Computed values

a free pair of neutral krypton and antimony atoms (lowest electronic state found) was studied in scalar-relativistic r²SCAN, where its HOMO eigenvalue at an interatomic distance of 0.7 Å equals -2.91 eV, its HOMO eigenvalue at an interatomic distance of 0.8 Å equals -2.94 eV, its HOMO eigenvalue at an interatomic distance of 0.9 Å equals -3.00 eV, its HOMO eigenvalue at an interatomic distance of 1 Å equals -3.10 eV, its HOMO eigenvalue at an interatomic distance of 1.1 Å equals -3.18 eV and its HOMO eigenvalue at an interatomic distance of 1.2 Å equals -3.23 eV.

Within scalar-relativistic r²SCAN, an isolated pair of neutral Xe and W atoms (lowest electronic state found) is found to have a HOMO eigenvalue at an interatomic distance of 2.6 Å of -3.53 eV, a HOMO eigenvalue at an interatomic distance of 2.8 Å of -3.71 eV, a HOMO eigenvalue at an interatomic distance of 3 Å of -3.86 eV and a HOMO eigenvalue at an interatomic distance of 3.25 Å of -4.01 eV.

an isolated pair of neutral Cl and Sr atoms (lowest electronic state found) was studied in scalar-relativistic r²SCAN, where its HOMO eigenvalue at an interatomic distance of 0.5 Å equals -4.36 eV, its HOMO eigenvalue at an interatomic distance of 0.6 Å equals -4.28 eV, its HOMO eigenvalue at an interatomic distance of 0.7 Å equals -4.96 eV, its HOMO eigenvalue at an interatomic distance of 0.8 Å equals -3.47 eV, its HOMO eigenvalue at an interatomic distance of 0.9 Å equals -2.21 eV and its HOMO eigenvalue at an interatomic distance of 1 Å equals -3.09 eV.

Within scalar-relativistic r²SCAN, a free pair of neutral nitrogen and mercury atoms (lowest electronic state found) is found to have a HOMO eigenvalue at an interatomic distance of 0.5 Å of -5.78 eV, a HOMO eigenvalue at an interatomic distance of 0.6 Å of -5.13 eV, a HOMO eigenvalue at an interatomic distance of 0.7 Å of -4.96 eV, a HOMO eigenvalue at an interatomic distance of 0.8 Å of -4.91 eV, a HOMO eigenvalue at an interatomic distance of 0.9 Å of -4.91 eV and a HOMO eigenvalue at an interatomic distance of 1 Å of -4.95 eV.

Within scalar-relativistic r²SCAN, a free pair of neutral helium and rubidium atoms (lowest electronic state found) is found to have a HOMO eigenvalue at an interatomic distance of 0.07 Å of -3.75 eV, a HOMO eigenvalue at an interatomic distance of 0.1 Å of -3.70 eV, a HOMO eigenvalue at an interatomic distance of 0.125 Å of -3.63 eV, a HOMO eigenvalue at an interatomic distance of 0.15 Å of -3.53 eV, a HOMO eigenvalue at an interatomic distance of 0.2 Å of -3.53 eV and a HOMO eigenvalue at an interatomic distance of 0.25 Å of -3.60 eV.

a free pair of neutral bromine and tin atoms (lowest electronic state found) was studied in scalar-relativistic r²SCAN, where its HOMO eigenvalue at an interatomic distance of 0.7 Å equals -2.68 eV, its HOMO eigenvalue at an interatomic distance of 0.8 Å equals -2.50 eV, its HOMO eigenvalue at an interatomic distance of 0.9 Å equals -2.44 eV, its HOMO eigenvalue at an interatomic distance of 1 Å equals -2.51 eV, its HOMO eigenvalue at an interatomic distance of 1.1 Å equals -2.61 eV and its HOMO eigenvalue at an interatomic distance of 1.2 Å equals -2.70 eV.

a free pair of neutral carbon and osmium atoms (lowest electronic state found) was studied in scalar-relativistic r²SCAN, where its HOMO eigenvalue at an interatomic distance of 0.5 Å equals -4.25 eV, its HOMO eigenvalue at an interatomic distance of 0.6 Å equals -4.28 eV, its HOMO eigenvalue at an interatomic distance of 0.7 Å equals -4.34 eV, its HOMO eigenvalue at an interatomic distance of 0.8 Å equals -4.00 eV, its HOMO eigenvalue at an interatomic distance of 0.9 Å equals -3.69 eV and its HOMO eigenvalue at an interatomic distance of 1 Å equals -3.46 eV.

an isolated neutral Ga–Ga atom pair (lowest electronic state found) was studied in scalar-relativistic r²SCAN, where its HOMO eigenvalue at an interatomic distance of 1.2 Å equals -5.82 eV, its HOMO eigenvalue at an interatomic distance of 1.3 Å equals -5.94 eV, its HOMO eigenvalue at an interatomic distance of 1.4 Å equals -5.90 eV, its HOMO eigenvalue at an interatomic distance of 1.5 Å equals -5.67 eV, its HOMO eigenvalue at an interatomic distance of 1.6 Å equals -5.47 eV and its HOMO eigenvalue at an interatomic distance of 1.8 Å equals -5.10 eV.

a free pair of neutral hydrogen and iodine atoms (lowest electronic state found) was studied in scalar-relativistic r²SCAN, where its HOMO eigenvalue at an interatomic distance of 0.25 Å equals -8.22 eV, its HOMO eigenvalue at an interatomic distance of 0.3 Å equals -8.15 eV, its HOMO eigenvalue at an interatomic distance of 0.35 Å equals -8.14 eV, its HOMO eigenvalue at an interatomic distance of 0.4 Å equals -8.14 eV, its HOMO eigenvalue at an interatomic distance of 0.45 Å equals -8.13 eV and its HOMO eigenvalue at an interatomic distance of 0.5 Å equals -8.08 eV.

an isolated neutral Ru–Ru atom pair (lowest electronic state found) was studied in scalar-relativistic r²SCAN, where its HOMO eigenvalue at an interatomic distance of 1.3 Å equals -2.56 eV, its HOMO eigenvalue at an interatomic distance of 1.4 Å equals -2.91 eV, its HOMO eigenvalue at an interatomic distance of 1.5 Å equals -3.18 eV, its HOMO eigenvalue at an interatomic distance of 1.6 Å equals -3.41 eV, its HOMO eigenvalue at an interatomic distance of 1.8 Å equals -3.76 eV and its HOMO eigenvalue at an interatomic distance of 2 Å equals -4.63 eV.

an isolated pair of neutral Ti and Nb atoms (lowest electronic state found) was studied in scalar-relativistic r²SCAN, where its HOMO eigenvalue at an interatomic distance of 1.2 Å equals -3.61 eV, its HOMO eigenvalue at an interatomic distance of 1.3 Å equals -2.92 eV, its HOMO eigenvalue at an interatomic distance of 1.4 Å equals -2.48 eV, its HOMO eigenvalue at an interatomic distance of 1.5 Å equals -2.24 eV, its HOMO eigenvalue at an interatomic distance of 1.6 Å equals -3.21 eV and its HOMO eigenvalue at an interatomic distance of 1.8 Å equals -3.65 eV.

a free pair of neutral nickel and antimony atoms (lowest electronic state found) was studied in scalar-relativistic r²SCAN, where its HOMO eigenvalue at an interatomic distance of 0.7 Å equals -6.13 eV, its HOMO eigenvalue at an interatomic distance of 0.8 Å equals -6.63 eV, its HOMO eigenvalue at an interatomic distance of 0.9 Å equals -6.52 eV, its HOMO eigenvalue at an interatomic distance of 1 Å equals -5.29 eV, its HOMO eigenvalue at an interatomic distance of 1.1 Å equals -4.71 eV and its HOMO eigenvalue at an interatomic distance of 1.2 Å equals -4.87 eV.

Within scalar-relativistic r²SCAN, a free pair of neutral cesium and osmium atoms (lowest electronic state found) is found to have a HOMO eigenvalue at an interatomic distance of 0.4 Å of -3.76 eV, a HOMO eigenvalue at an interatomic distance of 0.45 Å of -2.77 eV, a HOMO eigenvalue at an interatomic distance of 0.5 Å of -2.55 eV, a HOMO eigenvalue at an interatomic distance of 0.6 Å of -2.60 eV, a HOMO eigenvalue at an interatomic distance of 0.7 Å of -3.94 eV and a HOMO eigenvalue at an interatomic distance of 0.8 Å of -1.79 eV.

Within scalar-relativistic r²SCAN, a free pair of neutral silver and tungsten atoms (lowest electronic state found) is found to have a HOMO eigenvalue at an interatomic distance of 1.5 Å of -4.26 eV, a HOMO eigenvalue at an interatomic distance of 1.6 Å of -4.27 eV, a HOMO eigenvalue at an interatomic distance of 1.8 Å of -4.40 eV, a HOMO eigenvalue at an interatomic distance of 2 Å of -4.44 eV, a HOMO eigenvalue at an interatomic distance of 2.2 Å of -4.45 eV and a HOMO eigenvalue at an interatomic distance of 2.4 Å of -4.49 eV.

Within scalar-relativistic r²SCAN, a free pair of neutral cadmium and cesium atoms (lowest electronic state found) is found to have a HOMO eigenvalue at an interatomic distance of 0.35 Å of -1.70 eV, a HOMO eigenvalue at an interatomic distance of 0.4 Å of -1.96 eV, a HOMO eigenvalue at an interatomic distance of 0.45 Å of -3.73 eV, a HOMO eigenvalue at an interatomic distance of 0.5 Å of -5.20 eV, a HOMO eigenvalue at an interatomic distance of 0.6 Å of -4.50 eV and a HOMO eigenvalue at an interatomic distance of 0.7 Å of -4.47 eV.

an isolated neutral Pt–Pt atom pair (lowest electronic state found) was studied in scalar-relativistic r²SCAN, where its HOMO eigenvalue at an interatomic distance of 0.45 Å equals -3.76 eV, its HOMO eigenvalue at an interatomic distance of 0.5 Å equals -4.89 eV, its HOMO eigenvalue at an interatomic distance of 0.6 Å equals -5.72 eV, its HOMO eigenvalue at an interatomic distance of 0.7 Å equals -5.86 eV, its HOMO eigenvalue at an interatomic distance of 0.8 Å equals -5.56 eV and its HOMO eigenvalue at an interatomic distance of 0.9 Å equals -5.45 eV.